Simulation summary

Cs2TaI4Br2 (#12) was studied in r2SCAN+rVV10, where its electron occupation of the 5p subshell per cesium atom equals 6.0, its Cs 5p-band center vs. VBM (occupied states) equals -8.53 eV, its electron occupation of the 5d subshell per tantalum atom equals 3.6, its electron occupation of the 5p subshell per iodine atom equals 5.4, its I 5p-band center vs. VBM (occupied states) equals -2.61 eV and its electron occupation of the 4p subshell per bromine atom equals 5.4.
Hf3NiPd3As4 (hafnium nickel palladium arsenide) (#6) was studied in r²SCAN, where its electron occupation of the 5d subshell per hafnium atom equals 3.1, its band center ε_5d − EF of occupied Hf states equals -3.26 eV, its electron occupation of the 3d subshell per nickel atom equals 8.9, its band center ε_3d − EF of occupied Ni states equals -2.04 eV, its electron occupation of the 4d subshell per palladium atom equals 9.2 and its band center ε_4d − EF of occupied Pd states equals -3.75 eV.
TmNi2Ge2 (thulium nickel germanide) (#139) was studied in r²SCAN, where its electron occupation of the 5d subshell per thulium atom equals 2.2, its band center ε_5d − EF of occupied Tm states equals -2.99 eV, its electron occupation of the 3d subshell per nickel atom equals 8.9, its band center ε_3d − EF of occupied Ni states equals -2.14 eV, its electron occupation of the 4s subshell per germanium atom equals 1.4 and its band center ε_4s − EF of occupied Ge states equals -9.53 eV.
Tl4Nb2O7 (thallium niobium oxide) (#164) was studied in r2SCAN+rVV10, where its electron occupation of the 2p subshell per oxygen atom equals 4.8 and its O 2p-band center vs. VBM (occupied states) equals -2.68 eV.
Rb2SnH4 (rubidium tin hydride) (#11) was studied in r²SCAN, where its electron occupation of the 1s subshell per hydrogen atom equals 1.3 and its H 1s-band center vs. VBM (occupied states) equals -2.55 eV.
Within r²SCAN, Ni5Si3 (nickel silicide) (#15) is found to have an electron occupation of the 3d subshell per nickel atom of 8.9, a band center ε_3d − EF of occupied Ni states of -2.56 eV, an electron occupation of the 3p subshell per silicon atom of 3.0 and a band center ε_3p − EF of occupied Si states of -4.78 eV.
Mg14NiMnO16 (magnesium nickel manganese oxide) (#123) was studied in r2SCAN+U, where its electron occupation of the 3d subshell per nickel atom equals 8.2, its Ni 3d-band center vs. VBM (occupied states) equals -4.05 eV, its electron occupation of the 3d subshell per manganese atom equals 5.2, its Mn 3d-band center vs. VBM (occupied states) equals -2.58 eV, its electron occupation of the 2p subshell per oxygen atom equals 5.5 and its O 2p-band center vs. VBM (occupied states) equals -3.97 eV.
La4ScAg3 intermetallic (#47) was studied in r²SCAN, where its electron occupation of the 4d subshell per silver atom equals 9.7 and its band center ε_4d − EF of occupied Ag states equals -4.99 eV.
Na4ZnP6O18·6H2O (#2) was studied in r²SCAN, where its electron occupation of the 2p subshell per oxygen atom equals 5.0 and its O 2p-band center vs. VBM (occupied states) equals -2.81 eV.
Sc4MgRh2Ga intermetallic (#166) was studied in r²SCAN, where its electron occupation of the 4p subshell per gallium atom equals 2.8 and its band center ε_4p − EF of occupied Ga states equals -2.37 eV.
Bi2Cu2O2TeSe (#99) was studied in r²SCAN, where its electron occupation of the 6s subshell per bismuth atom equals 1.8, its Bi 6s-band center vs. VBM (occupied states) equals -10.71 eV, its electron occupation of the 6p subshell per bismuth atom equals 1.6, its Bi 6p-band center vs. VBM (occupied states) equals -5.31 eV, its electron occupation of the 3d subshell per copper atom equals 9.8 and its Cu 3d-band center vs. VBM (occupied states) equals -2.35 eV.
Within r2SCAN+U, Ca3W2Si3O12 (Ia-3d) is found to have an electron occupation of the 5d subshell per tungsten atom of 4.0, a W 5d-band center vs. VBM (occupied states) of -2.84 eV, an electron occupation of the 3p subshell per silicon atom of 0.9, a Si 3p-band center vs. VBM (occupied states) of -6.33 eV, an electron occupation of the 2p subshell per oxygen atom of 5.2 and an O 2p-band center vs. VBM (occupied states) of -4.73 eV.
Within r²SCAN, ErGa intermetallic (#63) is found to have an electron occupation of the 5d subshell per erbium atom of 1.9, a band center ε_5d − EF of occupied Er states of -1.73 eV, an electron occupation of the 4s subshell per gallium atom of 1.1, a band center ε_4s − EF of occupied Ga states of -6.29 eV, an electron occupation of the 4p subshell per gallium atom of 2.4 and a band center ε_4p − EF of occupied Ga states of -1.97 eV.
Within r2SCAN+rVV10, H2S (hydrogen sulfide) (#57) is found to have an electron occupation of the 1s subshell per hydrogen atom of 0.6, a H 1s-band center vs. VBM (occupied states) of -4.83 eV, an electron occupation of the 3p subshell per sulfur atom of 4.5 and a S 3p-band center vs. VBM (occupied states) of -2.39 eV.
K5PuO5 (potassium plutonium oxide) (#15) was studied in r2SCAN+U, where its electron occupation of the 3p subshell per potassium atom equals 5.9, its K 3p-band center vs. VBM (occupied states) equals -13.48 eV, its electron occupation of the 6d subshell per plutonium atom equals 1.7, its Pu 6d-band center vs. VBM (occupied states) equals -2.81 eV, its electron occupation of the 5f subshell per plutonium atom equals 4.7 and its Pu 5f-band center vs. VBM (occupied states) equals -1.65 eV.
Ti2FePdSb2 (titanium iron palladium antimonide) (#122) was studied in r²SCAN, where its electron occupation of the 5s subshell per antimony atom equals 1.5, its Sb 5s-band center vs. VBM (occupied states) equals -10.44 eV, its electron occupation of the 5p subshell per antimony atom equals 3.8 and its Sb 5p-band center vs. VBM (occupied states) equals -3.84 eV.
ScRhF6 (scandium rhodium fluoride) (#148) was studied in r²SCAN, where its electron occupation of the 3d subshell per scandium atom equals 1.0, its Sc 3d-band center vs. VBM (occupied states) equals -4.85 eV, its electron occupation of the 4d subshell per rhodium atom equals 7.0, its Rh 4d-band center vs. VBM (occupied states) equals -1.74 eV, its electron occupation of the 2p subshell per fluorine atom equals 5.6 and its F 2p-band center vs. VBM (occupied states) equals -4.24 eV.
C12H12CuN12 (#15) was studied in r2SCAN+rVV10, where its electron occupation of the 1s subshell per hydrogen atom equals 0.7 and its H 1s-band center vs. VBM (occupied states) equals -6.65 eV.
Within r2SCAN+rVV10, C14H12CuN8S2 (#15) is found to have an electron occupation of the 3d subshell per copper atom of 9.2, a Cu 3d-band center vs. VBM (occupied states) of -2.75 eV, an electron occupation of the 2p subshell per carbon atom of 2.6, a C 2p-band center vs. VBM (occupied states) of -5.47 eV, an electron occupation of the 2p subshell per nitrogen atom of 3.5 and a N 2p-band center vs. VBM (occupied states) of -5.08 eV.
ordered Cs0.25Rb0.5K0.25I (#10) was studied in r2SCAN+rVV10, where its electron occupation of the 5p subshell per cesium atom equals 6.0, its Cs 5p-band center vs. VBM (occupied states) equals -6.75 eV, its electron occupation of the 4p subshell per rubidium atom equals 6.0, its Rb 4p-band center vs. VBM (occupied states) equals -9.41 eV, its electron occupation of the 3p subshell per potassium atom equals 6.0 and its K 3p-band center vs. VBM (occupied states) equals -12.41 eV.
Within r2SCAN+U, Zn2CoTeO6 (#15) is found to have an electron occupation of the 5p subshell per tellurium atom of 1.2, a Te 5p-band center vs. VBM (occupied states) of -6.37 eV, an electron occupation of the 2p subshell per oxygen atom of 5.2 and an O 2p-band center vs. VBM (occupied states) of -3.52 eV.
Li2ThCl8 (lithium thorium chloride) (#12) was studied in r2SCAN+rVV10, where its electron occupation of the 6d subshell per thorium atom equals 2.0, its electron occupation of the 5f subshell per thorium atom equals 0.6, its Th 5f-band center vs. VBM (occupied states) equals -0.87 eV, its electron occupation of the 3p subshell per chlorine atom equals 5.3 and its Cl 3p-band center vs. VBM (occupied states) equals -1.36 eV.
LaCuO3 (R-3c) was studied in r²SCAN, where its electron occupation of the 2p subshell per oxygen atom equals 4.9 and its O 2p-band center vs. VBM (occupied states) equals -2.76 eV.
Within r2SCAN+rVV10, Tl3Sc3TiSe8 (thallium scandium titanium selenide) (#166) is found to have an electron occupation of the 4p subshell per selenium atom of 4.7 and a Se 4p-band center vs. VBM (occupied states) of -2.98 eV.
Within r²SCAN, Ni15PdZn4 intermetallic (#123) is found to have an electron occupation of the 3d subshell per nickel atom of 8.9, a band center ε_3d − EF of occupied Ni states of -1.91 eV, an electron occupation of the 4d subshell per palladium atom of 9.3, a band center ε_4d − EF of occupied Pd states of -3.82 eV, an electron occupation of the 3d subshell per zinc atom of 10 and a band center ε_3d − EF of occupied Zn states of -7.30 eV.
Mg2Pd3Ga2 intermetallic (#12) was studied in r²SCAN, where its electron occupation of the 4d subshell per palladium atom equals 9.4, its band center ε_4d − EF of occupied Pd states equals -3.31 eV, its electron occupation of the 4s subshell per gallium atom equals 1.3, its band center ε_4s − EF of occupied Ga states equals -6.87 eV, its electron occupation of the 4p subshell per gallium atom equals 2.6 and its band center ε_4p − EF of occupied Ga states equals -3.48 eV.
Within r²SCAN, KAmO3 (potassium americium oxide) (#221) is found to have an electron occupation of the 3p subshell per potassium atom of 5.9, a K 3p-band center vs. VBM (occupied states) of -12.08 eV, an electron occupation of the 6d subshell per americium atom of 1.5, an Am 6d-band center vs. VBM (occupied states) of -3.26 eV, an electron occupation of the 5f subshell per americium atom of 5.8 and an Am 5f-band center vs. VBM (occupied states) of -1.46 eV.
Within r²SCAN, Sc2PtGa3 intermetallic (#69) is found to have an electron occupation of the 3d subshell per scandium atom of 1.8, a band center ε_3d − EF of occupied Sc states of -2.30 eV, an electron occupation of the 5d subshell per platinum atom of 8.9, a band center ε_5d − EF of occupied Pt states of -3.82 eV, an electron occupation of the 4s subshell per gallium atom of 1.1 and a band center ε_4s − EF of occupied Ga states of -7.22 eV.
Within r2SCAN+U, InPu2F8 (indium plutonium fluoride) (#8) is found to have an electron occupation of the 5s subshell per indium atom of 1.8, a band center ε_5s − EF of occupied In states of -1.80 eV, an electron occupation of the 5p subshell per indium atom of 0.4, a band center ε_5p − EF of occupied In states of -5.41 eV, an electron occupation of the 6d subshell per plutonium atom of 1.0 and a band center ε_6d − EF of occupied Pu states of -6.14 eV.
Within r²SCAN, Zr2MoRu intermetallic (#123) is found to have an electron occupation of the 4d subshell per zirconium atom of 3.0, a band center ε_4d − EF of occupied Zr states of -2.03 eV, an electron occupation of the 4d subshell per molybdenum atom of 5.4, a band center ε_4d − EF of occupied Mo states of -1.50 eV, an electron occupation of the 4d subshell per ruthenium atom of 7.4 and a band center ε_4d − EF of occupied Ru states of -2.31 eV.
Within r²SCAN, AgSb3S5 (#12) is found to have an electron occupation of the 4d subshell per silver atom of 9.8, an Ag 4d-band center vs. VBM (occupied states) of -3.59 eV, an electron occupation of the 5s subshell per antimony atom of 1.9, a Sb 5s-band center vs. VBM (occupied states) of -8.65 eV, an electron occupation of the 5p subshell per antimony atom of 2.3 and an electron occupation of the 3p subshell per sulfur atom of 4.6.
Within r²SCAN, Pd4CuAg intermetallic (#123) is found to have an electron occupation of the 4d subshell per palladium atom of 9.4, a band center ε_4d − EF of occupied Pd states of -2.30 eV, an electron occupation of the 3d subshell per copper atom of 9.8, a band center ε_3d − EF of occupied Cu states of -2.03 eV, an electron occupation of the 4d subshell per silver atom of 9.8 and a band center ε_4d − EF of occupied Ag states of -4.25 eV.